DFT results

When a C atom (bonded to H and 2 C; one of 3 alike) of intact adsorbed phenol on bare Si(100) p(2×2) surface with tilted dimers (adsorbate coverage of 0.85 per nm²) is calculated with PBEsol ΔSCF on r2SCAN+rVV10 geometries, the core-level C 1s binding energy (from the vacuum level of the adsorbate-free surface, calibrated to one measured line) is 289.19 eV.
When an unsupported 8-cation-layer Hf0.5Zr0.5O2 (110) slab cleaved from the monoclinic P21/c phase (alternating Hf and Zr planes, 3 NH3 adsorbed per 38 Å² cell on each surface) is calculated with one-shot HSE06 on r2SCAN+rVV10 orbitals and geometries (remark: not checked against measurements; some molecules are loosely bound and turn easily; sensitive to the arrangement of H; the k-mesh can miss a band edge), the ionisation energy (face with the higher vacuum level) is 6.11 eV, the ionisation energy (face with the lower vacuum level) is 6.06 eV, the electron affinity (face with the higher vacuum level) is 0.70 eV, the electron affinity (face with the lower vacuum level) is 0.65 eV and the calculated band gap (counting any surface states) is 5.40 eV.
We ran r2SCAN+rVV10//rev-vdW-DF2 on atomic O adsorbed on Ru(10-15) precovered with 0.6 cymene per nm² (1.69 nm² cell, cymene: p-cymene) (remark: the same calculation in rev-vdW-DF2 missed its lab check on clean surfaces; the search may have missed a lower arrangement of the layer; the clean surface's cell may differ in width) and found that its change in adsorption energy from the clean surface (positive if weaker) is 0.02 eV.
When a pair made of a P-for-Si substitution and a Ge-for-Si substitution in beta-Si3N4 (total spin moment of 1 μB in the 0 charge state and 0 μB in the -1 charge state, with a metastable structure in the 0 charge state) is calculated with DD-r2SCAN (remark: one charge is never the lowest (negative U); it has rearranged away from the named sites; such values missed their lab check), the relaxation energy (charge 0, from the geometry of charge -1) is 1.99 eV and the relaxation energy (charge -1, from the geometry of charge 0) is 3.25 eV.
We ran rev-vdW-DF2 on the band of the C-C stretch of CH bonded to two C and Ir (mixed with the bend of CH bonded to two C and Ir; the higher in wavenumber of 2 such; one mode per cell) at the reacting site after the step RuCp2 → Ru(C5H5)* + C5H5* on Ir(111), with a quarter layer of O in fcc hollows (2×2) (1.0 nm² cell) (remark: such values missed their lab check in r2SCAN+rVV10; the product may have lower forms) and found that its harmonic wavenumber is 1373 cm-1.
When a single O vacancy near where Al2O3 meets the Ga-terminated (001) face of GaAs (0.1 Å into the amorphous Al2O3 from interface 1, the upper cation-terminated (001) face of GaAs against Al2O3) is calculated with TASK (remark: one site in one model; a metastable level in HSE06; the same calculation in HSE06 missed its lab check), the transition level above valence band of GaAs (-1/-2) is 1.53 eV.
When a C interstitial in 3R-MoS2 (R3m) is calculated with DD-RSH-CAM (remark: a lower state may be missing; this method missed its lab check), the highest stable charge is 0.00 e and the lowest stable charge is -2 e.
When the gas-phase ligand exchange TaH3Cp2 + AlCl3 → TaH3CpCl + AlCpCl2 is calculated with ωB97X-D3(BJ), the transition-state entropy at 298 K and 1 bar (relative to the separated reactants, singlet path, step 2 of 2) is -168.0 J/(mol K) and the zero-point contribution to the transition-state enthalpy (relative to the separated reactants, singlet path, step 2 of 2) is 0.1 kJ/mol.
We ran HSE on C on O's site in hexagonal La2O3 (P-3m1) (net spin 0 μB at charge +6 and 1 μB at charge +5, in a metastable form at charge +5) (remark: it has rearranged away from the named sites; one charge is never the lowest (negative U); an unsure charge correction; one vibration describes it poorly; such barriers missed their lab check, and real ones can be far lower) and found that its Marcus capture barrier (electron capture at charge +6) is 0.09 eV.
When the band of the bend of GeH bonded to three Si (2 modes per cell) at the reacting site before the step O-H* + MoO2Cl2 → O-MoO2Cl* + HCl on Si0.5Ge0.5(100) dimer row with OH on Si and H on Ge in every dimer, alternating side to side (cell area 1.2 nm²) is calculated with r2SCAN+rVV10 (remark: one random arrangement of the alloy), the harmonic wavenumber (intensity-weighted mean) is 563 cm-1 and the harmonic wavenumber with D in place of H is 403 cm-1.
We ran HSE06 ΔSCF on r2SCAN+rVV10 geometries on a C atom (bonded to 3 H and C; one of 8 alike) of intact adsorbed Hf(NEt2)4 on a-Al2O3 with OH coverage of 7.2 nm⁻² (adsorbate coverage of 0.45 per nm²) (remark: its lab check passed, but had no case like this; one small patch, and a learned potential made the glass; the surface is metastable, as it has a lower form; at best metastable, as a reacted form is lower) and found that its core-level C 1s binding energy (from the vacuum level of the adsorbate-free surface, calibrated to one measured line) is 289.09 eV.
We ran HSE on a pair made of an O-for-C substitution and a Ga-for-Si substitution in 4H-SiC (4H polytype, charge 0, spin 1/2, on the hexagonal site of Si and the quasi-cubic site of C, about C1 symmetry, nucleus: Si with 3 C at 1.85 Å, with the most spin) (remark: the isotropic part lacks core polarization) and found that its isotropic ²⁹Si hyperfine coupling a is -232 MHz and its axial ²⁹Si hyperfine coupling b (A∥ = a + 2b) is -55.7 MHz.
We ran transition-state theory on PBEsol with r2SCAN+rVV10's prefactor on a lone In adatom at a square-microfaceted A step on Au(111) (remark: the same calculation in r2SCAN+rVV10 missed its lab check on barriers; only a scale, as the barrier is under 3 kT) and found that its rate per path of hopping on the terrace (25 °C) is 5.4e+10 s⁻¹, its rate per path of hopping on the terrace (100 °C) is 9.7e+10 s⁻¹, its rate per path of hopping on the terrace (250 °C) is 1.9e+11 s⁻¹ and its rate per path of hopping on the terrace (400 °C) is 2.7e+11 s⁻¹.
We ran r²SCAN on cubic N1 Nb1 (Fm-3m) (under uniaxial tension along [210], all other stress components relaxed) (remark: in r2SCAN the structure is unstable, or nearly so, even before it's strained) and found that its volume change (at 1% tensile strain) is 0.3 %, its volume change (at 2.5% tensile strain) is 0.8 %, its volume change (at 3.8% tensile strain) is 1.2 %, its volume change (at 4.4% tensile strain) is 1.4 %, its volume change (at 5% tensile strain) is 1.5 % and its volume change (at 6.2% tensile strain) is 1.8 %.
We ran PBEsol on r2SCAN geometries on Zn(i) migration in orthorhombic Ni2 Si1 (Pnma) (lattice constants ordered as b < a < c) (remark: not checked against measurements) and found that its migration barrier (along [010]) is 0.89 eV, its migration barrier (in all three dimensions) is 1.17 eV, its solution energy at the highest saddle (against bulk Zn) is 4.70 eV, its energy of the true interstitial above the lowest form, where it takes a host atom's site is 0.60 eV and its migration barrier as a true interstitial, never resting on a host atom's site is 0.60 eV.
We ran HSE on an interstitial O2 molecule in amorphous In-Zn oxide (In:Zn = 2:1) (mean over sites beside voids) (remark: a learned potential made the glass; not checked against measurements, and a related check on crystals missed) and found that its effective correlation energy U is 0.32 eV.
We ran r²SCAN on an Ir-for-Sn substitution in tetragonal O4 Sn1 Zn2 (P4122) and found that its Bader charge of the Ir atom (defect charge +2) is 2.17 e, its Bader charge of the Ir atom (defect charge +1) is 1.99 e, its Bader charge of the Ir atom (defect charge 0) is 1.73 e and its Bader charge of the Ir atom (defect charge -1) is 1.38 e.
When BAs (F-43m) (in tension along [221], other stresses relaxed) is calculated with r²SCAN, the Young's modulus (at small strain) is 331 GPa.
When a Zn atom (bonded to 4 O; to 5 O without the defect; 2.62 Å from the defect) at interstitial H (charge -1; as H on metal; nearest metals Zn at 1.6 Å, In at 2.0 Å, Zn at 2.4 Å, Zn at 2.6 Å and Zn at 3.2 Å) in amorphous In-Ga-Zn oxide (In:Ga:Zn = 5:1:6) is calculated with r²SCAN (remark: such values missed their lab check; a learned potential made the glass; usually not the lowest form at this charge; includes a lasting rearrangement of the glass), the quadrupole coupling C_Q of ⁶⁷Zn is 14.7 MHz and the field-gradient asymmetry η is 0.71.
We ran r2SCAN on HSE06 geometries on a pair made of an O-for-N substitution and a C-for-N substitution in h-BN (P63/mmc) (at the measured lattice, charge +1, spin 1/2, about Cs symmetry, nucleus: B with 2 N at 1.43 to 1.44 Å and 1 C at 1.51 Å, 1.51 Å from the atom with the most spin) and found that its quadrupole coupling eQVzz/h of ¹¹B is 4.16 MHz and its net spin on the atom (in its Voronoi cell) is 0.020 electrons.
When an O atom (neighbours Ga at 1.81 Å (which has 4 O), Ga at 1.90 Å (4 O), Zn at 1.93 Å (3 O); 2.77 Å from the defect) at an O vacancy holding one H (charge +1; as H on metal; the missing O was bonded to 2 Ga and 1 Zn; nearest metals Ga at 1.6 Å, Zn at 2.3 Å, Ga at 2.8 Å, Ga at 2.8 Å and Ga at 3.2 Å) in amorphous ternary oxide containing gallium and zinc in a mole ratio of 5 to 1 is calculated with r²SCAN (remark: such values missed their lab check; a learned potential made the glass), the quadrupole coupling C_Q of ¹⁷O is 5.28 MHz and the field-gradient asymmetry η is 0.87.
We ran HISS on a vacancy of Zr in ZrSiO4 (I41/amd) (net spin 0 μB at charge 0 and 1 μB at charge -1, in a metastable form at charge -1) (remark: one charge is never the lowest (negative U); this method missed its lab check) and found that its transition level above valence band (0/-1) is 2.65 eV and its transition level below conduction band (0/-1) is 4.76 eV.
When an O vacancy with one H inside, in amorphous InHfO (cation ratio In:Hf = 5:1) (avg. over sites) is calculated with r2SCAN + transition-state theory (remark: a learned potential made the glass; not checked against measurements; in r2SCAN it would probably ionise first at some sites), the log10 of the lowest-barrier hop's rate per second (charge +1, from H on metal to a hydroxyl, at 100 °C) is -2.4, the log10 of the lowest-barrier hop's rate per second (charge +1, from H on metal to a hydroxyl, at 250 °C) is 1.9 and the log10 of the lowest-barrier hop's rate per second (charge +1, from H on metal to a hydroxyl, at 400 °C) is 4.4.
When a neutral Cd atom on Ga's site in adsorbate-free GaAs(110) (1.35 nm² surface cell) is calculated with RPBE//r2SCAN+rVV10 (remark: r2SCAN+rVV10 missed its lab check), the segregation energy from the sixth atomic layer to the top atomic layer (negative if favourable) is -0.32 eV, the segregation energy from the sixth atomic layer to the second atomic layer (negative if favourable) is -0.28 eV, the segregation energy from the sixth atomic layer to the third atomic layer (negative if favourable) is 0.00 eV and the segregation energy from the sixth atomic layer to the fourth atomic layer (negative if favourable) is -0.01 eV.
When a Mn-for-Ti substitution in rutile (TiO2) (charge 0, spin 3/2, about D2h symmetry, nucleus: O with 1 Mn at 1.93 Å and 2 Ti at 1.94 to 1.99 Å, 1.93 Å from the atom with the most spin, mean of 2 alike) is calculated with DD-PBE0 on HSE06 geometries, the isotropic ¹⁷O hyperfine coupling a is 2.16 MHz, the axial ¹⁷O hyperfine coupling b (A∥ = a + 2b) is 2.14 MHz, the quadrupole coupling eQVzz/h of ¹⁷O is -4.13 MHz and the net spin on the atom (in its Voronoi cell) is 0.002 electrons.
We ran r²SCAN on an O atom (bonded to 1 In, 1 Ga and 2 Zn at 1.80 to 2.16 Å) in a-InGaZnO4 (cooling rate 3 K/ps) (quenched structure 6, no defects) (remark: such values missed their lab check; a learned potential made the glass) and found that its quadrupole coupling C_Q of ¹⁷O is -2.28 MHz and its field-gradient asymmetry η is 0.73.
When a Cl atom (bonded to Al, and to Ti of the surface; one of 2 alike) of intact adsorbed AlMeCl2 on clean TiN(100) slab (adsorbate coverage of 0.86 per nm²) is calculated with r2SCAN ΔSCF on r2SCAN+rVV10 geometries (remark: its lab check passed, but had no case like this), the core-level Cl 2p3/2 binding energy (from the Fermi level, calibrated to one measured line) is 200.15 eV.
When an extra Zr atom in amorphous W39Si23N38 (relaxed from the largest voids, mean over sites) is calculated with r²SCAN (remark: this method missed its lab check; a learned potential made the glass; the glass settled further at some sites; single hops understate the barrier to diffusion), the barrier of the easiest single hop is 2.00 eV and the solution energy at the easiest hop's saddle (against bulk Zr) is -0.04 eV.
When Na and Y co-doped wurtzite ZnO (4.17% and 4.17% of cation sites, respectively) (stress-free, single Zn44Na2Y2O48 special quasirandom structure, collective polarization reversal through the hexagonal-BN-like intermediate) is calculated with HSE06 on r2SCAN+rVV10 geometries (remark: not checked against measurements), the switching barrier is 106.5 meV per formula unit.
We ran LDA on an anatase cell of 16 TiO2 units in which lanthanum replaces 1 of the titanium atoms and chlorine replaces 1 of the oxygen atoms (minimum-energy configuration among those examined, at zero applied stress) (remark: the same calculation in r2SCAN+rVV10 missed its lab check; the rutile cell can't hold a distortion that may lower it; these methods wrongly put other TiO2 phases below rutile) and found that its energy relative to the rutile phase is 16.8 meV per formula unit.
When a single molybdenum adatom on aluminum (111) subjected to 3% in-plane biaxial compression is calculated with r2SCAN+rVV10 (remark: not checked against measurements; the adatom is metastable, as it's lower once it enters or rearranges the surface; functionals disagree on its spin), the hopping diffusion barrier in the easiest direction is 0.259 eV and the barrier for exchange with a surface atom is 0.793 eV.
When an O atom (bonded to 1 In, 2 Ga and 1 Zn; 2.34 Å from the defect) at an O vacancy holding one H (charge -1; as H on metal; the missing O was bonded to 1 In, 2 Ga and 1 Zn; nearest metals Ga at 1.8 Å, Ga at 2.2 Å, In at 2.5 Å, Ga at 3.0 Å and Zn at 3.2 Å) in amorphous In-Ga-Zn-O (In:Ga:Zn = 3:2:1) is calculated with LAK on r2SCAN geometries (remark: such values missed their lab check; a learned potential made the glass; it may ionize in a larger cell; metals trap two of the electrons, and in HSE06 such forms are almost never as stable as charge +1; includes a lasting rearrangement of the glass; the sign means little, as η is near 1), the quadrupole coupling C_Q of ¹⁷O is -3.06 MHz.